Simulation summary

| crystal | case | theory | remark | ¹⁷O quadrupolar coupling constant C_Q [MHz] |
|---|---|---|---|---|
| amorphous-phase InGaZnO₄ | O atom (bonded to 3 In and 1 Ga; 3.34 Å from the defect) at an O vacancy holding two H (charge 0; as one H on metal and a hydroxyl; the missing O was bonded to 3 In; nearest metals In at 2.0 Å, In at 2.1 Å, In at 2.3 Å, Zn at 3.0 Å and Zn at 3.2 Å) | HSE06 on r2SCAN geometries | such values missed their lab check; a learned potential made the glass; it may ionize in a larger cell; includes a lasting rearrangement of the glass | 3.30 |